| Crystal | Symmetry | Functional | Result |
|---|---|---|---|
| Fe2SSe3 | P2_1 | r2SCAN+rVV10 | shear modulus 110 GPa; Young's modulus 261 GPa |
| CdCs2SnTe4 | C2/c | r2SCAN+rVV10 | volume 43 Å³/atom |